Nb8Al (Fmmm), neutral Nb on the Al site, Al-rich limit, 36-atom supercell by PBEsol → formation energy 0.33 eV